Calculated properties

r2SCAN+SOC gives the (110) surface of In5S7 in C2/m (3.6 Å film) a work function Φ of 5.00 eV.
HSE06 gives the Cs2AgCl (001) surface in Cmcm, #63 (9.8 Å thin film) a theoretical Eg of 0.37 eV.
PBEsol gives V2SnO6 in P-31m, #162 a N(E) within ~0.2 eV of EF of 0.535 states/eV per atom, a spin polarization near the Fermi level of 68.93 % and a maximum local spin moment of 0.696 Bohr magnetons.
PBEsol+SOC predicts that Sc5CoAg4 in P4/mmm has a magnetization M of 0.05 μB/atom.